DFT results

Q: What does HSE give for an isolated sheet of BiCl3 (uniaxial strain εyy = -1.6%, y in-plane and ⊥ shortest lattice vector)?
A: The theoretical band gap is 4.32 eV.

Q: What does GGA-PBE give for NbZr3O8 (R-3m) (at 5 GPa)?
A: The theoretical band gap is 0.00 eV.

Task: estimate the GGA-PBE result for tetragonal AlZr2NbO8 (#82) (ε_[001] = -1%, uniaxial).
Answer: theoretical band gap 2.90 eV

Task: estimate the vdW-DF result for cubic ordered PbZr0.5Ti0.5O3 (#225).
Answer: theoretical band gap 2.39 eV